Compound & Space group & System & Theory & Remark & Result \\
\hline
rutile titanium(IV) oxide & P4_2/mnm, no. 136 & Tc substitutional on Ti, μ_tot(q = +2) = 1 μB, μ_tot(q = +1) = 2 μB & HSE06 hybrid DFT & depends on the cell's size; from an extrapolated curve; such barriers missed their lab check, and real ones can be far lower & classical barrier for electron capture at charge state +2 (configuration-coordinate diagram) 0.41 eV \\
amorphous InGaZnO4 of low density (4.75 g/cm³) & - & O atom (of those within 4 Å) whose 1s level changes most at an O vacancy (charge 0) & LAK with a full core hole on r2SCAN geometries & such values missed their lab check; a learned potential made the glass; some sites aren't minima in HSE06; some sites include a lasting rearrangement of the glass & 1σ spread in the O K-edge centroid shift across 32 sites 0.19 eV; change in centroid energy of an atom's O K-edge absorption on introducing the defect, averaged over the 5 sites with a first coordination shell of 2 In and 1 Ga 0.11 eV; change in centroid energy of an atom's O K-edge absorption on introducing the defect, averaged over the 5 sites with a first coordination shell of 2 In and 1 Zn 0.08 eV; shift of the O K-edge absorption centroid relative to the same atom without the defect, mean over the 6 sites bonded to 1 In, 1 Ga and 1 Zn -0.04 eV \\
monoclinic gallium sesquioxide & - & Tc substitutional on Ga, charge +1, spin 3/2, on the Ga site with 6 O at a mean 2.00 Å, about Cs symmetry, nucleus: Ga with 4 O at 1.82 to 1.89 Å, 3.45 Å from the atom with the most spin, mean of 2 alike & r2SCAN on HSE06 geometries & - & ⁶⁹Ga quadrupole coupling constant 20.2 MHz; N↑ − N↓ in the atom's Voronoi cell 0.004 electrons \\
thermal ALD of W on W(110) from WOCl4, then O2, then NH3 & - & doses: 10 Pa for 2 s then 100 Pa for 10 s then 100 Pa for 10 s, with 5 s purges & a mean-field microkinetic model on RPBE//rev-vdW-DF2 (worse than guessing on published processes) & this model missed its lab check; saturation is unsure, as dense layers rebuild the surface; no growth of W, with solid W17O47 favoured; that may be false, as this functional puts deposition too far uphill & net growth per cycle of tungsten at a deposition temperature of 400 °C 0.00 atoms/nm² \\
cubic MgSe4Zn3 & P-43m, no. 215 & Cr substitutional on Zn, alloy with an ordered atomic arrangement & r2SCAN meta-GGA & - & local magnetic moment on the Cr atom in charge state 0, within its PAW sphere 3.37 Bohr magnetons; local magnetic moment on the Cr atom in charge state -1, within its PAW sphere 3.75 Bohr magnetons \\
beta-trisilicon tetranitride & - & O at an interstitial site complexed with O at an interstitial site, μ_tot(q = -1) = 1 μB, μ_tot(q = -2) = 0 μB & HISS & from an extrapolated curve; such barriers missed their lab check, and real ones can be far lower & classical activation energy for hole capture at charge -2, from the CC diagram 0.49 eV \\
cubic magnesium monoxide & Fm-3m, no. 225 & Re substitutional on Mg, defect conc. 1E20/cm3, q = +2, 3 unpaired e⁻, excl. free-carrier scattering & r2SCAN + T-matrix and Boltzmann transport & this method missed its lab check on dopants that give free carriers; the defect's scattering is probably a little low; leaves out scattering by the defect's spin or reorientation & kL (T = 200 K) 48.1 W/m-K; kL (T = 400 K) 28.3 W/m-K; kL (T = 600 K) 19.4 W/m-K \\
amorphous In-Zn oxide (In:Zn = 2:1) & - & O atom (bonded to 3 In; 3.02 Å from the defect) at interstitial H (charge -1; as a hydroxyl; nearest metals In at 2.4 Å, In at 2.7 Å, In at 2.7 Å, In at 3.3 Å and In at 3.4 Å) & r2SCAN meta-GGA & such values missed their lab check; a learned potential made the glass; it may ionize in a larger cell; metals trap two of the electrons, and in HSE06 such forms are almost never as stable as charge +1 & ¹⁷O C_Q -2.02 MHz; EFG asymmetry parameter η 0.68 \\
niobium at the coincidence-lattice interface of rhodium (111) with the titanium-terminated (111) face of TiN & - & solute on the most open Rh site, one per 1.00 nm², 16:13 cell match, 13.9° rotation, TiN strain -0.4% and -0.4% & r2SCAN meta-GGA & not checked against measurements; an idealized interface, with no sites tried inside the TiN & segregation energy ΔE_seg from a bulk Rh substitutional site (negative if bound) 1.55 eV \\
rearranged form of amorphous HfO2 with F, then modified (O replaced by 2 F: 1.7 per nm²) & - & recoil ejection of HfF from the surface, E_recoil = 16.27 eV applied to HfF as a whole along the outward surface normal, 1 Hf-O and 6 Hf-F surface bonds, Hf 1.76 Å below the topmost atom, 1.19 nm² cell, 0 K, single trajectory, desorbing fragment = kicked atoms and any ligands dragged along, minus those lost & r2SCAN molecular dynamics & may be off, as the trajectory didn't conserve energy well; a learned potential made the glass & kinetic energy of the departing fragment along the surface normal at t = 14.39 fs 14.80 eV; kinetic energy of the departing fragment along the surface normal at t = 28.76 fs 11.74 eV; kinetic energy of the departing fragment along the surface normal at t = 43.95 fs 8.14 eV; kinetic energy of the departing fragment along the surface normal at t = 63.66 fs 4.78 eV; kinetic energy of the departing fragment along the surface normal at t = 88.55 fs 3.62 eV; kinetic energy of the departing fragment along the surface normal at t = 115.1 fs 3.05 eV \\
non-crystalline In-Ga oxide of metal composition In:Ga = 2:1 & - & O atom (bonded to 2 In and 1 Ga at 1.82 to 2.08 Å), quenched sample no. 8, free of defects & r2SCAN meta-GGA & such values missed their lab check; a learned potential made the glass & ¹⁷O C_Q 5.78 MHz; EFG asymmetry parameter η 0.17 \\
gaseous Y(EtCp)3 & - & name: tris(ethylcyclopentadienyl)yttrium & G0W0@ωB97X-D3(BJ)//ωB97X-D3(BJ) & not checked against measurements & ionization energy of occupied level 13, counted from the highest, degenerate levels grouped 16.4 eV; ionization energy of occupied level 14, counted from the highest, degenerate levels grouped 17.1 eV; ionization energy of occupied level 15, counted from the highest, degenerate levels grouped 17.7 eV; ionization energy of occupied level 16, counted from the highest, degenerate levels grouped 20.2 eV; ionization energy of occupied level 17, counted from the highest, degenerate levels grouped 21.9 eV; ionization energy of occupied level 18, counted from the highest, degenerate levels grouped 24.5 eV \\
c-elemental silicon & - & Rh at an interstitial site, net charge +1, total spin 1, approximate point group Td & PBEsol on HSE06 geometries & not a gapped ground state in this method & net unpaired spin on all rhodium atoms combined 0.39 electrons; net unpaired spin on all silicon atoms combined 1.61 electrons \\
Al-doped, O-deficient tetragonal ZrO2 (P42/nmc) with Al on 12.5% of cation sites and compensating vacancies on 3.12% of O sites & - & in-plane lattice fixed to the polar phase's (111) plane at -2% biaxial strain, most stable orientation of this phase, one Zr28Al4O62 special quasirandom structure & r2SCAN+rVV10 & the tetragonal cell is distorted, and is tetragonal only on average & volume per cation 32.88 Å^3; (σxx + σyy)/2 with z along the plane normal, tensile positive -2.0 GPa \\
Al2O3/Si(001) & - & Al atom (bonded to 5 O at 1.82 to 1.92 Å; 1.9 Å from the defect's centre; 4.9 Å into the amorphous Al2O3 from the interface) at an O vacancy (charge +2; 4.3 Å into the amorphous Al2O3 from the interface) in a stack & PBEsol ΔSCF on HSE06 geometries & atoms' shifts narrowly missed their lab check; one small model of the interface; includes a wider rearrangement of the stack; an unsure alignment; the frozen core made Al's shifts 12% off in test molecules & Al 2p core-level shift relative to the same atom in the defect-free structure 0.84 eV; initial-state contribution to the Al 2p core-level shift relative to the same atom without the defect 0.82 eV; screening part of the defect-induced Al 2p core-level shift (same atom, with vs. without the defect) 0.02 eV \\
tetragonal Al2AsSb & P-4m2, no. 115 & Mg substitutional on Al, alloy with an ordered atomic arrangement & r2SCAN+rVV10 with HSE06 band edges & a further charge may be stable; this method missed its lab check & most positive thermodynamically stable charge state 0.00 e; q_min (lowest stable charge state) -1 e \\